DFT results

Crystal, Symmetry, Functional, Atomic volume [Å3/atom]
In₂LuO₆Y, Imm2, r2SCAN, 13